{"compound": "low-density amorphous InGaZnO4 (4.75 g/cm³)", "system": "O atom (bonded to 2 In and 1 Zn; 3.94 Å from the defect) at an O vacancy holding one H (charge -1; as H on metal; the missing O was bonded to 2 In, 1 Ga and 1 Zn; nearest metals Zn at 2.1 Å, Ga at 2.2 Å, In at 2.6 Å, Ga at 3.2 Å and In at 3.2 Å)", "method": "r²SCAN", "remark": "such values missed their lab check; a learned potential made the glass; it may ionize in a larger cell; metals trap two of the electrons, and in HSE06 such forms are almost never as stable as charge +1; includes a lasting rearrangement of the glass", "¹⁷O NMR quadrupolar coupling parameter C_Q [MHz]": 4.86, "EFG asymmetry parameter η": 0.28}